Computed values

## bond cleavage in (CH3)2NNH2* yielding CH3N(CH2)NH2* and H* on the (111) facet of Ir after preadsorption of 1.9 C5H4Et per nm², slab cell with a surface area of 1.61 nm²
harmonic transition-state theory on optB88-vdW//rev-vdW-DF2 results
remark: the same calculation in rev-vdW-DF2 missed its lab check on clean surfaces' barriers; may be too fast, as any rise to the separated fragments isn't counted
log10(kf/s⁻¹) at 200 °C: 5.0
log10(kf/s⁻¹) at 300 °C: 6.4
log10(kf/s⁻¹) at 400 °C: 7.3

## second intermediate in the aqueous cleavage of the Sn-O bond of Sn(CH3)(OH)2-OSn(OH)2CH3 (a cluster model of a tin-oxo resist) by HF2⁻ with NH4⁺, 3 further explicit waters, etchant at 1 mol/L, its parts already together, a path on which the metal first binds the new group; at this point: with the bond whole and a new group other than water on the metal
ωB97M-V/SMD//B3LYP-D4 results
Wiberg bond index of the Sn–O bond to the leaving group: 0.65